## Ga<sub>4</sub>Se<sub>3</sub>Te<sub>3</sub> (Cm), (0 1 0) slab, 8.1 Å slab
GGA-PBEsol results
electron affinity: 4.06 eV

## SbVS4 (P2/m), sheet, 2 layers
r2SCAN+D3(BJ) results
remark: doubtful
density of states within about 0.2 eV of the Fermi level: 0.329 states/eV per atom

## Ni5InTe (P4/mmm)
TM results
density of states within about 0.4 eV of the Fermi level: 0.621 states/eV per atom

## Fe<sub>5</sub>Al<sub>4</sub>Si (P4/mmm), (1 1 0) slab, 4.0 Å slab
HSE results
spin polarisation near the Fermi level: 41.53 %
largest spin moment on one atom: 3.026 μB

## CdZn<sub>2</sub>Se<sub>3</sub> (I-4m2), Al-on-Cd substitution, substituted fraction x = 1/5
GGA-PBEsol results
substitution energy: 0.55 eV

## HfZrO2 (P321)
optB86b-vdW results
remark: doubtful: it includes the strain energy of another functional's geometry
energy of mixing from ZrO and HfO in the P-62m structure: 2.192 meV/atom

## Nb<sub>5</sub>Ge (Cmmm), neutral missing Nb atom (site 2 of 3), Ge-rich limit, 24-atom supercell
r2SCAN+SOC results
remark: doubtful: it includes the strain energy of another functional's geometry
formation energy: 2.79 eV

## Au<sub>6</sub>AgSn<sub>8</sub> (R-3), (10-11) slab, 13.1 Å slab
HISS results
remark: doubtful
density of states within about 0.2 eV of the Fermi level: 0.302 states/eV per atom

## BaAlNbO<sub>5</sub> (C2/c)
SevenNet-0 (machine-learned potential) results
bulk modulus: 118 GPa

## Pt<sub>2</sub>Ag<sub>3</sub> (R-3m), Zn-on-Ag substitution (next to 6 Ag and 6 Pt), substituted fraction x = 1/21
BEEF-vdW results
remark: doubtful: it includes the strain energy of another functional's geometry
substitution energy: -0.67 eV

## Nb<sub>2</sub>V<sub>2</sub>CN<sub>3</sub> (P3m1)
HSE results
calculated band gap: 0.00 eV

## MnP-type nickel monosilicide (Pnma)
r²SCAN results
formation energy: -0.48 eV per atom
experiment: formation enthalpy -85.9 kJ/mol

## La2W2O9 (P-1), Ge substituting for W (5-fold site), 1 in 4
HSE results
lattice constant a: 7.081 Å
lattice constant b: 7.226 Å
lattice constant c: 7.240 Å
mean distance from the doped site to its 5 nearest neighbours: 1.815 Å
change in volume per atom: -1.288 %

## Zr<sub>3</sub>Rh<sub>2</sub>NiGa<sub>3</sub> (P-62m), (10-10) slab, 18.5 Å slab
BEEF-vdW results
work function: 4.01 eV

## HgZnSSe (P222<sub>1</sub>)
Stillinger-Weber (force field) results
bulk modulus: 70 GPa

## Zr<sub>2</sub>PtPdAl<sub>2</sub> (P-6m2), Au-on-Pd substitution, substituted fraction x = 1/6
DFT-LDA results
density of states within about 0.4 eV of the Fermi level: 0.637 states/eV per atom